Task: estimate the r2SCAN+rVV10 result for a neutral Va_Cu center in YCu2ScTe4 (space group P3m1, #156).
Answer: vacancy-induced change in total magnetic moment 0.00 μB

Task: estimate the r²SCAN result for a neutral Mo vacancy in Mo5Ge3 (space group I4/mcm).
Answer: vacancy-induced change in total magnetic moment 0.00 μB

Q: What does r2SCAN+rVV10 give for a neutral Cu vacancy in Y6Cu2Ag (space group Immm)?
A: The vacancy-induced change in total magnetic moment is 0.12 μB.

Q: What does r²SCAN give for a neutral O vacancy in K2Cd2O3 (space group P21/c)?
A: The vacancy-induced change in total magnetic moment is 0.00 μB.

Q: What does r²SCAN give for a neutral N vacancy in ErTa2N4 (space group Pnma) (remark: 4f moments left out)?
A: The vacancy-induced change in total magnetic moment is 0.00 μB.

Task: estimate the r²SCAN result for a neutral Va_O center in BaBe3O4 (space group P-62c, #190).
Answer: vacancy-induced change in total magnetic moment 0.00 μB

Task: estimate the PBEsol result for a neutral Va_Pd center in AuCu3-type YPd3.
Answer: vacancy-induced change in total magnetic moment 0.00 μB

Q: What does r2SCAN+U give for a neutral Va_O center in Zn2NiTeO6 (space group C2/c, #15)?
A: The vacancy-induced change in total magnetic moment is 0.00 μB.

Q: What does r²SCAN give for a neutral Va_O center in tetragonal CaTiO3 (space group I4/mcm, #140)?
A: The vacancy-induced change in total magnetic moment is 0.00 μB.

Task: estimate the r²SCAN result for a neutral Mn vacancy in MnIr2 (space group Cm).
Answer: vacancy-induced change in total magnetic moment 4.12 μB

Q: What does r2SCANh give for a neutral Se vacancy in IrAsSe (space group P213)?
A: The vacancy-induced change in total magnetic moment is 0.00 μB.

Q: What does r2SCAN+U give for a neutral V vacancy in Ti3VO8 (space group C222)?
A: The vacancy-induced change in total magnetic moment is -5 μB.

Q: What does PBEsol give for a neutral Va_O center in pyrochlore La2Ir2O7?
A: The vacancy-induced change in total magnetic moment is 0.00 μB.

Task: estimate the r²SCAN result for a neutral Va_Ga center in Au2InGa2 (space group P63/mmc, #194).
Answer: vacancy-induced change in total magnetic moment 0.00 μB

Q: What does r²SCAN give for a neutral Va_Pd center in Zr6Pd7Al16 (space group Fm-3m, #225)?
A: The vacancy-induced change in total magnetic moment is 0.00 μB.

Task: estimate the r²SCAN result for a neutral Va_Sb center in LaPdSb2 (space group P4/nmm, #129).
Answer: vacancy-induced change in total magnetic moment 0.00 μB

Q: What does r2SCAN+rVV10 give for a neutral Va_Ga center in CuMg2GaSe4 (space group I-42m, #121)?
A: The vacancy-induced change in total magnetic moment is 2.9 μB.

Q: What does r²SCAN give for a neutral Va_N center in Mg2VN3 (space group Cc, #9)?
A: The vacancy-induced change in total magnetic moment is 1 μB.

Task: estimate the r²SCAN result for a neutral Va_S center in MgCd3S4 (space group Pmn21, #31).
Answer: vacancy-induced change in total magnetic moment 0.00 μB

Q: What does r²SCAN give for a neutral N vacancy in HfZr4N5 (space group I4/m)?
A: The vacancy-induced change in total magnetic moment is 0.00 μB.

Task: estimate the r²SCAN result for a neutral Va_N center in AlTiN2 (space group P4/mmm, #123).
Answer: vacancy-induced change in total magnetic moment 0.00 μB

Task: estimate the r²SCAN result for a neutral Va_Y center in Y2In (space group P63/mmc, #194).
Answer: vacancy-induced change in total magnetic moment -2.61 μB

Task: estimate the r²SCAN result for a neutral Va_In center in Cu3InTe4 (space group I-42m, #121).
Answer: vacancy-induced change in total magnetic moment 0.00 μB

Q: What does r²SCAN give for a neutral Va_N center in Li3YN2 (space group Ia-3, #206)?
A: The vacancy-induced change in total magnetic moment is 1 μB.

Q: What does r2SCAN+rVV10 give for a neutral Va_In center in In6S7 (space group P21/m, #11)?
A: The vacancy-induced change in total magnetic moment is 0.00 μB.

Task: estimate the HSE06 result for a neutral Va_O center in Ba2SrTeO6 (space group R-3, #148).
Answer: vacancy-induced change in total magnetic moment 0.00 μB

Task: estimate the HSE06 result for a neutral Va_O center in TiSn2O6 (space group P42/mnm, #136).
Answer: vacancy-induced change in total magnetic moment 0.00 μB

Q: What does r²SCAN give for a neutral Va_Pd center in Gd2PdAl3 (space group P63/mmc, #194)?
A: The vacancy-induced change in total magnetic moment is -0.96 μB.

Q: What does r²SCAN give for a neutral Va_N center in Y4TaN5 (space group I4, #79)?
A: The vacancy-induced change in total magnetic moment is 0.00 μB.

Q: What does r²SCAN give for a neutral Sr vacancy in Sr2PdGe (space group Amm2)?
A: The vacancy-induced change in total magnetic moment is 0.00 μB.

Q: What does r²SCAN give for a neutral Va_S center in Ta2Pt3S8 (space group Pbam, #55)?
A: The vacancy-induced change in total magnetic moment is 0.00 μB.

Q: What does r²SCAN give for a neutral Va_Ga center in Zr3GaC2 (space group P63/mmc, #194)?
A: The vacancy-induced change in total magnetic moment is 0.00 μB.